Calculated properties

At the HSE06 level, the (11-20) surface of Hg4ZnSe2Te3 in R3m (4.4 Å film) shows an ionization potential of 5.68 eV.

According to PET-MAD-S 1.6 (machine-learned potential), a sheet of TaSn$_2$S$_4$Se$_2$ in Cm (1 layer) (remark: doubtful: it includes the strain energy of another functional's geometry) has a heat of formation of -0.62 eV/atom.

According to r²SCAN+D3(BJ), a neutral O interstitial in ScRuGa5 in P4/mmm (28-atom cell, from the pure elements) has an E$_f$ of -2.43 eV.

At the HSE06 level, Al5PAsSb3 in Imm2 shows a heat of formation of -0.40 eV/atom.

At the r²SCAN+SOC level, Au on the Pt site ($\mathrm{Au_{Pt}}$) in Nb$_2$Mn$_3$Pt in R-3m (1 in 4) shows a N(E) within ~0.4 eV of E$_F$ of 0.978 states/eV per atom.

At the r²SCAN level, ordered Ge$_{0.375}$Si$_{0.625}$ in P-4m2 shows a unit-cell edge length a of 3.904 Å and a unit-cell edge length c of 11.03 Å.

According to HSE06, a neutral Au monovacancy ($\mathrm{V_{Au}}$) in TiPtAuCu in I-4m2 (32-atom cell, from the pure elements) (remark: doubtful: it includes the strain energy of another functional's geometry) has an E$_f$ of 1.71 eV.

At the PBEsol level, TiNbWN$_3$ in P3m1 shows a N(E) within ~0.4 eV of E$_F$ of 0.297 states/eV per atom.